compound; case; method; remark; result
a-InGaZnO (In:Ga:Zn = 1:3:6); "O atom (bonded to 3 Zn; 3.46 Å from the defect) at an O vacancy (charge +2; the missing O was bonded to 1 Ga and 3 Zn; nearest metals Ga at 2.0 Å, Zn at 2.1 Å, Zn at 2.7 Å, Zn at 2.8 Å and Ga at 3.4 Å)"; LAK on r²SCAN geometries; "such values missed their lab check; a learned potential made the glass"; electric quadrupole coupling constant C_Q of the O-17 nucleus 3.91 MHz
amorphous Ga-Zn-O with Ga:Zn = 1:1; "O atom (bonded to 2 Ga and 1 Zn; 2.93 Å from the defect) at an O vacancy holding one H (charge +1; as H on metal; the missing O was bonded to 1 Ga and 3 Zn; nearest metals Zn at 1.7 Å, Zn at 2.0 Å, Ga at 2.1 Å, Zn at 2.9 Å and Ga at 3.4 Å)"; HSE06 on r²SCAN geometries; "such values missed their lab check; a learned potential made the glass"; electric quadrupole coupling constant C_Q of the O-17 nucleus 6.08 MHz
amorphous In-Zn-O with In:Zn = 5:1; "O atom (neighbours In at 2.06 Å (which has 5 O), In at 2.09 Å (4 O), In at 2.10 Å (5 O); 2.63 Å from the defect) at interstitial H (charge -1; as H on metal; nearest metals Zn at 1.8 Å, In at 2.0 Å, In at 3.3 Å, In at 3.3 Å and In at 3.4 Å)"; HSE06 on r²SCAN geometries; "such values missed their lab check; a learned potential made the glass; usually not the lowest form at this charge"; "electric quadrupole coupling constant C_Q of the O-17 nucleus 4.76 MHz; EFG asymmetry parameter η 0.16"
amorphous In-Ga-Zn oxide (In:Ga:Zn = 1:1:2); "O atom (neighbours Zn at 1.91 Å (which has 3 O), Ga at 1.92 Å (4 O), In at 2.22 Å (6 O), Zn at 2.30 Å (3 O); 2.72 Å from the defect) at an O vacancy holding one H (charge -1; as H on metal; the missing O was bonded to 1 In and 3 Zn; nearest metals Zn at 1.7 Å, In at 1.8 Å, Zn at 2.2 Å, Zn at 2.5 Å and Zn at 3.5 Å)"; r2SCAN meta-GGA; "such values missed their lab check; a learned potential made the glass; it may ionize in a larger cell; metals trap two of the electrons, and in HSE06 such forms are almost never as stable as charge +1"; "electric quadrupole coupling constant C_Q of the O-17 nucleus 3.38 MHz; EFG asymmetry parameter η 0.38"
a-InGaZnO (In:Ga:Zn = 10:1:1); "O atom (bonded to 3 In; 3.73 Å from the defect) at an O vacancy (charge +2; the missing O was bonded to 3 In and 1 Ga; nearest metals Ga at 2.0 Å, In at 2.3 Å, In at 2.4 Å, In at 2.9 Å and In at 3.5 Å)"; r2SCAN meta-GGA; "such values missed their lab check; a learned potential made the glass; includes a lasting rearrangement of the glass"; "electric quadrupole coupling constant C_Q of the O-17 nucleus 5.24 MHz; EFG asymmetry parameter η 0.20"
a-InGaZnO (In:Ga:Zn = 3:2:1); "O atom (bonded to 3 In and 1 Ga; 3.53 Å from the defect) at interstitial H (charge +1; as a hydroxyl; nearest metals Ga at 2.4 Å, In at 2.6 Å, Ga at 2.7 Å, Ga at 3.1 Å and Ga at 3.2 Å)"; HSE06 on r²SCAN geometries; "such values missed their lab check; a learned potential made the glass; includes a lasting rearrangement of the glass"; electric quadrupole coupling constant C_Q of the O-17 nucleus 1.93 MHz
amorphous In-Zn oxide (In:Zn = 1:2); O atom (bonded to 4 Zn at 1.93 to 2.03 Å), defect-free, quenched sample 6; HSE06 on r²SCAN geometries; "such values missed their lab check; a learned potential made the glass; the sign means little, as η is near 1"; electric quadrupole coupling constant C_Q of the O-17 nucleus -1.78 MHz
amorphous In-Ga-O with In:Ga = 2:1; "O atom (bonded to 3 In and 1 Ga; 3.75 Å from the defect) at an O vacancy holding one H (charge -1; as H on metal; the missing O was bonded to 3 In and 1 Ga; nearest metals In at 1.9 Å, Ga at 2.1 Å, In at 2.1 Å, In at 2.6 Å and In at 3.3 Å)"; LAK on r²SCAN geometries; "such values missed their lab check; a learned potential made the glass; the structure isn't a minimum in HSE06; it may ionize in a larger cell; metals trap two of the electrons, and in HSE06 such forms are almost never as stable as charge +1"; electric quadrupole coupling constant C_Q of the O-17 nucleus 2.22 MHz
amorphous InGaZnO4 (cooled at 270 K/ps); "O atom (neighbours Ga at 1.87 Å (which has 4 O), Zn at 1.97 Å (4 O), Ga at 2.05 Å (4 O), Zn at 2.12 Å (4 O); 2.38 Å from the defect) at an O vacancy with one H 2.3 Å away (charge -1; as H on metal; the missing O was bonded to 2 In and 2 Zn; the metals nearest to the vacant site are Zn at 1.6 Å, In at 1.8 Å, Zn at 1.9 Å, In at 2.3 Å and Ga at 3.4 Å)"; r2SCAN meta-GGA; "such values missed their lab check; a learned potential made the glass; it may ionize in a larger cell; metals trap two of the electrons, and in HSE06 such forms are almost never as stable as charge +1; the sign means little, as η is near 1"; "electric quadrupole coupling constant C_Q of the O-17 nucleus 3.52 MHz; EFG asymmetry parameter η 0.94"
amorphous In-Ga-O with In:Ga = 3:1; O atom (bonded to 4 In at 2.10 to 2.27 Å), quenched, defect-free, sample ID 8; r2SCAN meta-GGA; "such values missed their lab check; a learned potential made the glass"; "electric quadrupole coupling constant C_Q of the O-17 nucleus 2.07 MHz; EFG asymmetry parameter η 0.43"
amorphous Ga-Zn-O with Ga:Zn = 5:1; "O atom (bonded to 2 Ga and 1 Zn; 3.34 Å from the defect) at interstitial H (charge -1; as a hydroxyl; nearest metals Ga at 2.3 Å, Ga at 2.4 Å, Ga at 2.6 Å, Zn at 2.7 Å and Ga at 3.1 Å)"; HSE06 on r²SCAN geometries; "such values missed their lab check; a learned potential made the glass; metals trap two of the electrons"; electric quadrupole coupling constant C_Q of the O-17 nucleus 6.15 MHz
a-InGaZnO (In:Ga:Zn = 1:4:1); "O atom (neighbours Ga at 1.95 Å (which has 4 O), Ga at 2.02 Å (5 O), Zn at 2.03 Å (4 O), Ga at 2.09 Å (5 O); 2.08 Å from the defect) at an O vacancy holding one H (charge -1; as H on metal; the missing O was bonded to 1 In, 1 Ga and 2 Zn; nearest metals Zn at 1.9 Å, Zn at 2.0 Å, Ga at 2.2 Å, In at 2.2 Å and Ga at 3.4 Å)"; HSE06 on r²SCAN geometries; "such values missed their lab check; a learned potential made the glass; metals trap two of the electrons, and in HSE06 such forms are almost never as stable as charge +1; includes a lasting rearrangement of the glass"; "electric quadrupole coupling constant C_Q of the O-17 nucleus 1.89 MHz; EFG asymmetry parameter η 0.32"
amorphous In-Ga-O with In:Ga = 1:2; O atom (bonded to 1 In and 3 Ga at 1.85 to 2.50 Å), quenched, defect-free, sample ID 3; r2SCAN meta-GGA; "such values missed their lab check; a learned potential made the glass; the sign means little, as η is near 1"; "electric quadrupole coupling constant C_Q of the O-17 nucleus -2.67 MHz; EFG asymmetry parameter η 0.96"
amorphous Ga-Zn-O with Ga:Zn = 1:2; "O atom (bonded to 1 Ga and 2 Zn; 3.40 Å from the defect) at interstitial H (charge +1; as a hydroxyl; nearest metals Ga at 2.5 Å, Zn at 2.5 Å, Zn at 2.8 Å, Ga at 3.0 Å and Zn at 3.3 Å)"; r2SCAN meta-GGA; "such values missed their lab check; a learned potential made the glass; includes a lasting rearrangement of the glass"; "electric quadrupole coupling constant C_Q of the O-17 nucleus 5.09 MHz; EFG asymmetry parameter η 0.70"
a-InGaZnO (In:Ga:Zn = 2:1:1); "O atom (bonded to 1 In, 1 Ga and 1 Zn; 3.95 Å from the defect) at interstitial H (charge +1; as a hydroxyl; nearest metals Ga at 2.3 Å, In at 2.6 Å, In at 2.8 Å, Ga at 3.1 Å and In at 3.2 Å)"; LAK on r²SCAN geometries; "such values missed their lab check; a learned potential made the glass; includes a lasting rearrangement of the glass"; electric quadrupole coupling constant C_Q of the O-17 nucleus 5.57 MHz
amorphous Ga-Zn-O with Ga:Zn = 2:1; "O atom (bonded to 3 Ga and 1 Zn; to 2 Ga and 1 Zn without the defect; 3.30 Å from the defect) at interstitial H (charge -1; as H on metal; nearest metals Zn at 1.6 Å, Ga at 1.9 Å, Ga at 2.9 Å, Ga at 2.9 Å and Ga at 3.0 Å)"; HSE06 on r²SCAN geometries; "such values missed their lab check; a learned potential made the glass; usually not the lowest form at this charge"; electric quadrupole coupling constant C_Q of the O-17 nucleus -4.18 MHz